Simulation summary

We ran HISS on a neutral barium monovacancy (20-fold site) in B2Ba3Rh7 in C2/m (cell size N_atoms = 36) and found that its density of states within about 0.4 eV of the Fermi energy is 0.445 states/eV per atom.
When Co20FeMnNi2 in Amm2 is calculated with MEAM (force field), the polycrystalline shear wave velocity is 3.102 km s⁻¹ and the θD^el is 463.4 K.
When orthorhombic BW is calculated with TASK, the density of states within about 0.4 eV of the Fermi energy is 0.341 states/eV per atom.
We ran r2SCAN+SOC on germanium replacing aluminum in AlNi4PPd in P4/mmm (1 of 4 replaced) and found that its density of states within about 0.4 eV of the Fermi energy is 0.332 states/eV per atom.
We ran HSE06 on the (11-20) face of CaTe3Y2 in P-3m1 (8.7 Å thick layer) (remark: doubtful: it includes the strain energy of another functional's geometry) and found that its surface energy is 0.7 J m-2.
We ran GGA-PBEsol on BaHfO8V2 in P-3m1 and found that its mean electronic dielectric constant ε∞ is 3.933 and its long-wavelength index of refraction (isotropic average) is 1.983.
When indium replacing tin in SnY2Zn in P-1 (1 of 8 replaced) is calculated with GGA-PBEsol, the density of states within about 0.4 eV of the Fermi energy is 0.967 states/eV per atom.
When Au6In2Pd in C2/m is calculated with HSEsol, the calculated energy gap is 0.0 eV.
We ran GGA-PBEsol on the (110) face of NbPdTi2 in P4/mmm (9.0 Å thick layer) and found that its surface energy is 2.2 J m-2.
We ran BEEF-vdW on Te substituting for Se (site 1 of 2) in Y5PtSe4 in Fmmm (1 in 12) (remark: doubtful: it includes the strain energy of another functional's geometry) and found that its energy of substitution is 1.2 eV.
When a neutral phosphorus monovacancy in CaH4O4P2 in C2/c (cell size N_atoms = 44) is calculated with LMBJ, the total spin moment per cell is 1 Bohr magnetons and the maximum spin magnetic moment on a single atom is 0.296 Bohr magnetons.
When Zr substituting for Fe in L12 Ni3Fe in Pm-3m (1 in 8) is calculated with HISS, the density of states within about 0.4 eV of the Fermi energy is 0.150 states/eV per atom, the spin polarization near EF is 12.97 %, the total spin moment per cell is 36.84 Bohr magnetons and the maximum spin magnetic moment on a single atom is 3.672 Bohr magnetons.
We ran GGA-PBEsol on Pd6InSn in P-6m2 and found that its volume is 16 A^3/atom.
We ran GAM on a neutral Ta vacancy (next to 1 Nb and 7 W) in Ta3NbW8 in P3m1 (36-atom cell, from the pure elements) (remark: doubtful: it includes the strain energy of another functional's geometry) and found that its E_form is 5.9 eV.
When zirconium replacing copper (site 2 of 2) in enargite-type Cu3S4Sb (1 of 12 replaced) is calculated with r²SCAN, the lattice parameter a is 7.470 Å, the cell length b is 6.549 Å, the unit-cell parameter c is 6.483 Å, the average distance from the dopant site to its 4 nearest neighbors is 2.474 Å and the relative change in volume per atom is 2.326 %.
We ran r2SCAN+rVV10 on the (010) surface of BaPtNiAl5 in Imm2 (14.4 Å film) and found that its density of states within about 0.2 eV of the Fermi energy is 0.379 states/eV per atom.
We ran TASK on nitrogen replacing oxygen in HHoO in F-43m (12.5% N doping) and found that its total spin moment per cell is 33 Bohr magnetons and its maximum spin magnetic moment on a single atom is 3.959 Bohr magnetons.
We ran r2SCAN+SOC on the (101) surface of HfTaGe in P4/nmm (10.2 Å film) and found that its work function Φ is 3.5 eV.
When K4Ta3NbO12 in Im-3m is calculated with DD-RSH-CAM, the calculated largest energy gap near the Fermi level is 4.305 eV and the calculated HOMO-LUMO energy gap ΔEHL is 4.305 eV.
When Ga2S3 (α) is measured, the band gap is 3.42 eV (77 K, transmission and reflectivity). When Ga2S3 in Cmc21 is calculated with HSE06+D3, the calculated energy gap is 2.8 eV.
When a slab model of the (010) surface of AuHfN (ca. 10 Å thick, in the ordered crystal's own setting, outermost Au sites occupied by Cu) is calculated with optB88-vdW, the calculated energy gap is 0.0 eV.
When Ti substituting for Zr in ZrMnFeP2 in I-4m2 (1 in 5) is calculated with PET-MAD-S 1.6 (machine-learned potential), the energy of substitution is 0.9 eV.
We ran BLYP on CuHfSc in I4mm (remark: doubtful: it includes the strain energy of another functional's geometry) and found that its formation energy from the elements is -0.1 eV atom⁻¹.
We ran HSE06 on a slab model of the (101) surface of Cr8Mo (slab thickness ca. 8 Å, Miller indices {310} referred to the underlying cubic lattice) and found that its density of states within about 0.2 eV of the Fermi energy is 0.611 states/eV per atom.